First-principles data

NbPd$_2$Au$_6$ (space group C2/m)
functional: r²SCAN
⟨V$_{Bader}$⟩(Nb): 12.8 Å^3
⟨V$_{Bader}$⟩(Pd): 15.8 Å^3
⟨V$_{Bader}$⟩(Au): 17.9 Å^3

SrTiV$_2$O$_8$ (space group C2/m)
functional: r²SCAN
⟨V$_{Bader}$⟩(Sr): 17.9 Å^3
⟨V$_{Bader}$⟩(Ti): 6.8 Å^3
⟨V$_{Bader}$⟩(V): 7.6 Å^3
⟨V$_{Bader}$⟩(O): 16.4 Å^3

TiRh$_3$Al$_2$ (space group P4/mmm)
functional: r²SCAN
⟨V$_{Bader}$⟩(Ti): 8.9 Å^3
⟨V$_{Bader}$⟩(Rh): 20.9 Å^3
⟨V$_{Bader}$⟩(Al): 5.7 Å^3

C$_4$H$_9$N$_3$O$_6$ (space group P1)
functional: r2SCAN+rVV10
⟨V$_{Bader}$⟩(C): 6.3 Å^3
⟨V$_{Bader}$⟩(H): 3.5 Å^3
⟨V$_{Bader}$⟩(O): 16.6 Å^3
⟨V$_{Bader}$⟩(N): 11.9 Å^3

Sr$_2$Pd$_4$GaSn$_3$ (space group P$\bar{4}$m2)
functional: r²SCAN
⟨V$_{Bader}$⟩(Sr): 19.4 Å^3
⟨V$_{Bader}$⟩(Pd): 24.0 Å^3
⟨V$_{Bader}$⟩(Ga): 19.0 Å^3
⟨V$_{Bader}$⟩(Sn): 23.8 Å^3

LaTmS$_3$ (space group Pnma)
functional: r²SCAN
⟨V$_{Bader}$⟩(La): 20.6 Å^3
⟨V$_{Bader}$⟩(Tm): 14.4 Å^3
⟨V$_{Bader}$⟩(S): 27.5 Å^3

Rb$_3$KW$_2$S$_8$ (space group P$\bar{3}$m1)
functional: r2SCAN+rVV10
⟨V$_{Bader}$⟩(Rb): 30.8 Å^3
⟨V$_{Bader}$⟩(K): 19.1 Å^3
⟨V$_{Bader}$⟩(W): 15.2 Å^3
⟨V$_{Bader}$⟩(S): 37.6 Å^3

CoInSn (space group Fddd)
functional: r²SCAN
⟨V$_{Bader}$⟩(Co): 14.1 Å^3
⟨V$_{Bader}$⟩(In): 19.4 Å^3
⟨V$_{Bader}$⟩(Sn): 21.4 Å^3

IrCdTlH$_6$ (space group P312)
functional: r²SCAN
⟨V$_{Bader}$⟩(Ir): 19.7 Å^3
⟨V$_{Bader}$⟩(Cd): 19.4 Å^3
⟨V$_{Bader}$⟩(Tl): 33.0 Å^3
⟨V$_{Bader}$⟩(H): 7.5 Å^3

BaMnGa$_2$Ge (space group P4/mmm)
functional: r²SCAN
⟨V$_{Bader}$⟩(Ba): 26.1 Å^3
⟨V$_{Bader}$⟩(Mn): 13.6 Å^3
⟨V$_{Bader}$⟩(Ga): 22.5 Å^3
⟨V$_{Bader}$⟩(Ge): 25.8 Å^3

Al2AsSe4 (space group P4/nnc)
functional: r2SCAN+rVV10
⟨V$_{Bader}$⟩(Al): 6.1 Å^3
⟨V$_{Bader}$⟩(As): 22.4 Å^3
⟨V$_{Bader}$⟩(Se): 34.4 Å^3

Cu2CoSe4 (space group C2/m)
functional: r²SCAN
⟨V$_{Bader}$⟩(Cu): 11.7 Å^3
⟨V$_{Bader}$⟩(Co): 10.4 Å^3
⟨V$_{Bader}$⟩(Se): 21.3 Å^3

VCo$_2$Cu (space group Fm$\bar{3}$m)
functional: r²SCAN
⟨V$_{Bader}$⟩(V): 9.6 Å^3
⟨V$_{Bader}$⟩(Co): 12.2 Å^3
⟨V$_{Bader}$⟩(Cu): 11.5 Å^3

C$_{11}$H$_9$N$_5$O (space group P2$_1$)
functional: r2SCAN+rVV10
⟨V$_{Bader}$⟩(C): 9.1 Å^3
⟨V$_{Bader}$⟩(H): 5.8 Å^3
⟨V$_{Bader}$⟩(O): 18.4 Å^3
⟨V$_{Bader}$⟩(N): 14.0 Å^3

Ba$_2$PdNpS$_6$ (space group C2/m)
functional: r2SCAN+rVV10
⟨V$_{Bader}$⟩(Ba): 26.7 Å^3
⟨V$_{Bader}$⟩(Pd): 13.8 Å^3
⟨V$_{Bader}$⟩(Np): 18.2 Å^3
⟨V$_{Bader}$⟩(S): 26.6 Å^3

Ca5Ag5Zn2 (space group C2/m)
functional: r²SCAN
⟨V$_{Bader}$⟩(Ca): 15.7 Å^3
⟨V$_{Bader}$⟩(Ag): 34.3 Å^3
⟨V$_{Bader}$⟩(Zn): 23.6 Å^3

La$_4$NiRh$_2$ (space group Fdd2)
functional: r²SCAN
⟨V$_{Bader}$⟩(La): 27.3 Å^3
⟨V$_{Bader}$⟩(Ni): 24.4 Å^3
⟨V$_{Bader}$⟩(Rh): 31.9 Å^3

Zr$_2$Nb$_4$Ga$_3$C$_3$ (space group C2/c)
functional: r²SCAN
⟨V$_{Bader}$⟩(Zr): 14.0 Å^3
⟨V$_{Bader}$⟩(Nb): 13.9 Å^3
⟨V$_{Bader}$⟩(Ga): 20.6 Å^3
⟨V$_{Bader}$⟩(C): 12.0 Å^3

CsCa(N$_3$)$_3$·H$_2$O (space group P$\bar{1}$)
functional: r²SCAN
⟨V$_{Bader}$⟩(Cs): 36.8 Å^3
⟨V$_{Bader}$⟩(Ca): 12.3 Å^3
⟨V$_{Bader}$⟩(O): 18.9 Å^3
⟨V$_{Bader}$⟩(N): 15.2 Å^3
⟨V$_{Bader}$⟩(H): 2.0 Å^3

BaSn$_2$Te$_3$ (space group Pmc2$_1$)
functional: r2SCAN+rVV10
⟨V$_{Bader}$⟩(Ba): 28.3 Å^3
⟨V$_{Bader}$⟩(Sn): 27.6 Å^3
⟨V$_{Bader}$⟩(Te): 42.8 Å^3

Cu$_3$ZnW$_4$O$_{16}$ (space group P1)
functional: r2SCAN+U
⟨V$_{Bader}$⟩(Cu): 9.1 Å^3
⟨V$_{Bader}$⟩(Zn): 8.8 Å^3
⟨V$_{Bader}$⟩(W): 8.8 Å^3
⟨V$_{Bader}$⟩(O): 12.2 Å^3

Ru$_2$ZrIn (space group P4/mmm)
functional: r²SCAN
⟨V$_{Bader}$⟩(Ru): 19.2 Å^3
⟨V$_{Bader}$⟩(Zr): 12.7 Å^3
⟨V$_{Bader}$⟩(In): 15.7 Å^3

La$_2$Ni$_4$GaGe$_3$ (space group P$\bar{4}$m2)
functional: r²SCAN
⟨V$_{Bader}$⟩(La): 20.5 Å^3
⟨V$_{Bader}$⟩(Ni): 14.9 Å^3
⟨V$_{Bader}$⟩(Ga): 15.7 Å^3
⟨V$_{Bader}$⟩(Ge): 18.3 Å^3

Sr$_3$Ag$_4$Au$_2$ (space group C2/m)
functional: r²SCAN
⟨V$_{Bader}$⟩(Sr): 19.9 Å^3
⟨V$_{Bader}$⟩(Ag): 27.6 Å^3
⟨V$_{Bader}$⟩(Au): 32.2 Å^3

Li4Pd2TlGe (space group P-4m2)
functional: r²SCAN
⟨V$_{Bader}$⟩(Li): 3.5 Å^3
⟨V$_{Bader}$⟩(Pd): 26.4 Å^3
⟨V$_{Bader}$⟩(Tl): 30.9 Å^3
⟨V$_{Bader}$⟩(Ge): 22.9 Å^3

Y3MgAgAu2Cd2 (space group Amm2)
functional: r²SCAN
⟨V$_{Bader}$⟩(Y): 16.6 Å^3
⟨V$_{Bader}$⟩(Mg): 8.0 Å^3
⟨V$_{Bader}$⟩(Ag): 28.9 Å^3
⟨V$_{Bader}$⟩(Au): 33.9 Å^3
⟨V$_{Bader}$⟩(Cd): 24.6 Å^3

YCuAl (space group Pnma)
functional: r²SCAN
⟨V$_{Bader}$⟩(Y): 16.3 Å^3
⟨V$_{Bader}$⟩(Cu): 24.4 Å^3
⟨V$_{Bader}$⟩(Al): 16.9 Å^3

Y3Te2S (space group P-3m1)
functional: r2SCAN+rVV10
⟨V$_{Bader}$⟩(Y): 16.7 Å^3
⟨V$_{Bader}$⟩(Te): 39.3 Å^3
⟨V$_{Bader}$⟩(S): 28.0 Å^3

Ba$_3$Sc$_2$WO$_9$ (space group P$\bar{3}$m1)
functional: r²SCAN
⟨V$_{Bader}$⟩(Ba): 21.8 Å^3
⟨V$_{Bader}$⟩(Sc): 8.3 Å^3
⟨V$_{Bader}$⟩(W): 8.5 Å^3
⟨V$_{Bader}$⟩(O): 13.3 Å^3

K$_6$TlF$_{12}$ (space group R$\bar{3}$)
functional: r²SCAN
⟨V$_{Bader}$⟩(K): 19.5 Å^3
⟨V$_{Bader}$⟩(Tl): 15.5 Å^3
⟨V$_{Bader}$⟩(F): 17.3 Å^3

RbTaTe$_3$ (space group P6$_3$/mmc)
functional: r2SCAN+rVV10
⟨V$_{Bader}$⟩(Rb): 29.0 Å^3
⟨V$_{Bader}$⟩(Ta): 15.3 Å^3
⟨V$_{Bader}$⟩(Te): 42.1 Å^3

Ag2CdSnSeS3 (space group Cm)
functional: r2SCAN+rVV10
⟨V$_{Bader}$⟩(Ag): 22.5 Å^3
⟨V$_{Bader}$⟩(Cd): 20.9 Å^3
⟨V$_{Bader}$⟩(Sn): 19.4 Å^3
⟨V$_{Bader}$⟩(Se): 31.9 Å^3
⟨V$_{Bader}$⟩(S): 27.4 Å^3